Simulation summary

| formula | space group | system | functional | remark | EA [eV] |
|---|---|---|---|---|---|
| (112̄0) AlInSe₂ surface | R3m | 3.7 Å thick layer | HISS | - | 4.71 |
| ceria | - | (111)-oriented slab, approx. thickness 9 Å, S instead of the outermost O | HISS | - | 6.26 |
| HgPb₂O₂Cl₂ | C2/m | 2D slab, N = 2 layers | HSE06 hybrid DFT | - | 3.04 |
| (100) MgFr₂F₄ surface | I4/mmm | 8.4 Å thick layer | r2SCAN meta-GGA | - | 0.77 |
| (112̄0) Zn₂KRbP₂ surface | P3̄m1 | 10.1 Å thick layer | SCAN+rVV10 | - | 2.33 |
| NiMnS₄ | - | substitutional phosphorus on the sulfur site (P_S) (next to 1 Mn and 2 Ni) in a sheet, substituted fraction x = 1/24 | HISS | doubtful | 5.48 |
| (001) Bi₂MgO₆ surface | P4₂/mnm | 4.9 Å thick layer | r2SCAN meta-GGA | - | 5.95 |
| Pt₃TeS₄Se | R3 | 2D slab, 1L | vdW-DF-cx | doubtful | 4.03 |
| Pt₂S₃Se | P2₁/m | 2D slab, N = 2 layers | BEEF-vdW | - | 4.94 |
| (010) AuLaSrSTe₂ surface | Cmcm | 7.2 Å thick layer | HISS+SOC | - | 2.85 |
| CuSe₂Cl | P2₁/c | 2D slab, N = 2 layers | r2SCAN+D3(BJ)-ATM | - | 4.91 |
| (100) LiNaSeO₄ surface | I4̄ | 13.2 Å thick layer | HSEsol | - | 2.96 |
| (001) BiMnSe₂Br surface | Pnma | 12.7 Å thick layer | r2SCAN meta-GGA | not the ground state | 3.92 |
| (112̄0) AlGa₄N₂P₃ surface | R3m | 3.6 Å thick layer | r2SCAN+SOC | - | 3.30 |
| Pb4O2SBr2 | C2/m | (010) surface, 8.1 Å film | DFT-LDA | - | 3.24 |
| (112̄0) hexagonal perovskite cesium vanadium trichloride surface | - | 7.2 Å thick layer | r2SCAN+rVV10 | not the ground state | 1.88 |
| (100) Pb₃S₂Se surface | Immm | 8.4 Å thick layer | r2SCAN meta-GGA | - | 3.21 |
| (001) gadolinium chromite surface | Pnma | 10.5 Å thick layer | HISS | not the ground state | 2.22 |
| (010) Ag₂GeSSe₂ surface | Cmc2₁ | 7.1 Å thick layer | DFT (PBEsol) | - | 4.52 |
| (100) Al₂BP₃ surface | Imm2 | 3.6 Å thick layer | HSE12s | - | 3.68 |
| (100) perovskite calcium hafnium sulfide surface | - | 3.5 Å thick layer | r2SCAN meta-GGA | - | 4.63 |
| (112̄0) AlIn₃N₃P surface | P3m1 | 8.9 Å thick layer | HSE06 hybrid DFT | - | 4.24 |
| (001) InHBr surface | C2/m | 13.4 Å thick layer | DFT-LDA | - | 3.24 |
| (100) AuSc₃O₆ surface | P1̄ | 6.4 Å thick layer | N12-SX | - | 2.64 |